Task: estimate the r2SCAN result for GdTe2 in P4/nmm.
Answer: computed energy band gap 0.00 eV

Q: What does AFQMC on cohesion (with the RPA's size correction) give for lithium zinc nitride in F-43m, #216?
A: The cohesive energy from auxiliary-field quantum Monte Carlo is 3.01 eV per atom and the correlation share of E_coh is 54 %.